{"formula": "monoclinic Pd2SnTe3Se3", "sg": "Cm, #8", "xc": "HSE06", "density of electronic states g(E) within roughly 0.4 eV on either side of the Fermi level [states/eV per atom]": 0.371}
{"formula": "orthorhombic Ti2Ir13Rh", "sg": "Amm2, #38", "case": "well-separated dopants", "xc": "optB86b-vdW", "density of electronic states g(E) within roughly 0.4 eV on either side of the Fermi level [states/eV per atom]": 0.790}
{"formula": "VTaNbC3", "sg": "P3m1", "xc": "BEEF-vdW", "density of electronic states g(E) within roughly 0.4 eV on either side of the Fermi level [states/eV per atom]": 0.437}
{"formula": "orthorhombic YMnSi", "sg": "Pnma, #62", "xc": "PBEsol", "density of electronic states g(E) within roughly 0.4 eV on either side of the Fermi level [states/eV per atom]": 0.833, "maximum site-projected spin moment [Bohr magnetons]": 2.748}